Task: estimate the r²SCAN result for interstitial Mo in monoclinic ZrO2 (space group P21/c).
Answer: molybdenum Bader net charge at a total defect charge of -2 0.51 e

Task: estimate the r²SCAN result for Mo(i) in ordered Ga0.75Al0.25P (space group P-43m, #215) (an ordered alloy).
Answer: molybdenum Bader net charge at a total defect charge of +2 0.67 e, molybdenum Bader net charge at a total defect charge of +1 0.49 e and molybdenum Bader net charge at a total defect charge of 0 0.31 e